Simulation summary

Crystal, System, Theory, Remark, O K-edge absorption onset at a cross section of 0.25 Mb [eV], Center of gravity of the O K-edge absorption from 528 to 548 eV [eV], "E_peak (O K-edge XAS, peak 1 of 5) [eV]", O K-edge absorption peak energy (2nd of 5 peaks) [eV], Energy of the 3rd of 5 peaks in the O K-edge XAS spectrum [eV], "X-ray absorption peak energy E_p (O K edge, 4th of 5 peaks) [eV]"
InGaZnO₄ in the amorphous phase, "O atom (neighbours Ga at 1.95 Å (which has 5 O), Zn at 2.06 Å (4 O), In at 2.12 Å (5 O), In at 2.29 Å (5 O); 1.58 Å from the defect) at an O vacancy (charge +2; the missing O was bonded to 1 In, 1 Ga and 2 Zn; nearest metals Ga at 2.0 Å, Zn at 2.1 Å, Zn at 2.2 Å, In at 2.4 Å and Ga at 3.5 Å), convolved with a 1 eV broadening function, energies calibrated on the observed peak of ZnO", r²SCAN with half a core hole, such values missed their lab check; a learned potential made the glass, 531.75, 538.73, 533.4, 536.1, 538.5, 541.5